Computed values

1. IrNb (Pmma), Mg incorporated on the Nb sublattice (MgNb) (site 2 of 2), on 1 of 12 sublattice sites: r2SCAN meta-GGA lattice constant a 13.73 Å, lattice constant b 2.885 Å, lattice constant c 4.806 Å, mean distance from the doped site to its 12 nearest neighbours 2.828 Å, change in volume per atom -0.176 %
2. CdRb2F2Cl2 (I4/mmm): r2SCAN meta-GGA hole mass (harmonic mean over directions) 4.051 m_e
3. Au4InSn2 (Pbam): r2SCAN meta-GGA formation energy -0.10 eV per atom
4. Ti2Hf2C3N (R-3m): HISS calculated band gap 0.00 eV